First-principles data

Formula & Space group & Case & Method & Result & experiment \\
\hline
GdRuC2 & Cmcm & - & DFT-r2SCAN & G 96 GPa; E-modulus 244 GPa & - \\
MoSi2O5(AsO4) & Ccc2 & - & r2SCAN+U & crystal density 3.58 g/cm^3 & - \\
Sr$_{2}$CdTeO$_{6}$ & P2$_{1}$/c, No. 14 & - & DFT-r2SCAN & enthalpy of formation -2.2 eV per atom & - \\
Co$_{4}$Be$_{2}$AlB & I4/mmm, No. 139 & - & DFT-r2SCAN & V/N 9 Å³/atom & - \\
CoScF$_{6}$ & P2$_{1}$/c, No. 14 & - & r2SCAN+U & V/N 13 Å³/atom & - \\
ScAl$_{3}$O$_{3}$N$_{2}$ & R3m, No. 160 & - & DFT-PBE & total magnetic moment per atom 0.0 μB/atom & - \\
Na$_{2}$RuTaO$_{6}$ & P2$_{1}$/c, No. 14 & - & DFT-r2SCAN & maximum local magnetic moment 1.35 Bohr magnetons; energy advantage of parallel spin alignment over the best alternative arrangement -173.8 meV per magnetic atom & - \\
MnSb$_{2}$O$_{4}$ & P4$_{2}$/mbc, No. 135 & - & DFT-r2SCAN & V/N 16 Å³/atom & - \\
W7Al2 & I4/mmm & no spin & DFT-r2SCAN & V/N 16 Å³/atom & - \\
Y$_{4}$PtCd & F$\bar{4}$3m, No. 216 & - & DFT-r2SCAN & total magnetic moment per atom 0.0 μB/atom & - \\
K$_{4}$Cu$_{2}$Sb$_{3}$Te$_{8}$ & P$\bar{3}$m1, No. 164 & - & PBEsol, harmonic & lowest zone-centre optic phonon wavenumber calculated with PBEsol (negative when imaginary) -14 cm-1; highest zone-centre vibrational frequency in PBEsol neglecting LO–TO splitting 169 cm-1; lowest phonon frequency at cell-doubling q-points (PBEsol, negative if imaginary) -15 cm-1; most negative phonon frequency (PBEsol, 0 if no imaginary modes) -15 cm-1; PBEsol highest phonon frequency ω$_{max}$ 169 cm-1 & - \\
KIn$_{5}$S$_{8}$ & C2/m, No. 12 & - & DFT-r2SCAN & V/N 24 Å³/atom & - \\
Mn$_{3}$Co$_{2}$RhAs$_{3}$ & Amm2, No. 38 & - & DFT-r2SCAN & crystal density 8.14 g/cm^3; ΔE vs. competing phases 32 meV per atom; E$_{coh}$ 4.05 eV per atom; density of states at the Fermi energy 0.36 per eV per atom & - \\
V2OBr2 & P-3m1 & - & r2SCAN+rVV10 & enthalpy of formation -1.5 eV per atom & - \\
Mn$_{2}$TiRuO$_{6}$ & R3, No. 146 & - & DFT-HSE06 & V/N 11 Å³/atom & - \\
EuAc$_{3}$O$_{4}$Se$_{2}$ & P3m1, No. 156 & - & DFT-r2SCAN & V/N 22 Å³/atom & - \\
Rb2RuBr6 & I4/mmm & - & DFT-r2SCAN & V/N 32 Å³/atom & - \\
MgMoO$_{4}$ & P3$_{1}$21, No. 152 & - & r2SCAN+U & crystal density 2.57 g/cm^3 & - \\
Ca$_{2}$YInS$_{4}$ & Cmmm, No. 65 & - & HSEsol & enthalpy of formation -1.9 eV per atom & - \\
SrCrO$_{4}$ & P6$_{2}$22, No. 180 & - & r2SCAN+U & crystal density 3.07 g/cm^3; ΔE vs. competing phases 31 meV per atom & SrCrO4 (monoclinic, P21/c): density = 3.895 g/cm³ (288 K) \\
Ba$_{6}$La$_{2}$Au$_{3}$ & R$\bar{3}$m, No. 166 & - & DFT-PBEsol & total magnetic moment per atom 0.0 μB/atom & - \\
FeNbSe2 & P3m1 & - & r2SCAN+rVV10 & V/N 20 Å³/atom & - \\
KNaAl$_{2}$S$_{4}$ & P2$_{1}$, No. 4 & - & r2SCAN+rVV10 & V/N 23 Å³/atom & - \\
TlIrS$_{2}$ & P6$_{3}$/mmc, No. 194 & - & r2SCAN+rVV10 & G 33 GPa; E-modulus 88 GPa & - \\
NiMnF$_{6}$ & Fm$\bar{3}$m, No. 225 & - & DFT-PBE & enthalpy of formation -2.1 eV per atom & - \\
NiMn2FeO6 & P1 & transition: Curie & r2SCAN linear response, Monte Carlo & Curie point from linear-response theory 587 K & - \\
LuO(OH) & Pnma & - & DFT-HSE06 & total magnetic moment per atom 0.0 μB/atom & - \\
Re2B3 & R-3m & - & DFT-PBE & total magnetic moment per atom 0.0 μB/atom & - \\
BaMgSnS4 & Ama2 & - & r2SCAN+rVV10 & V/N 27 Å³/atom & - \\
SrSnF6 & R-3 & - & r2SCAN+rVV10 & total magnetic moment per atom 0.0 μB/atom & - \\
TlCu$_{2}$O$_{4}$ & I4$_{1}$/a, No. 88 & - & DFT-PBE & maximum local magnetic moment 0.15 Bohr magnetons; magnetization 0.00 T; abs((N_↑ − N_↓)/(N_↑ + N_↓)) at E$_{F}$ 0.0 %; energy advantage of parallel spin alignment over the best alternative arrangement -2 meV per magnetic atom & - \\
Sr$_{2}$MnTeO$_{6}$ & P2$_{1}$/c, No. 14 & - & r2SCAN+U & total magnetic moment per atom 0.0 μB/atom & - \\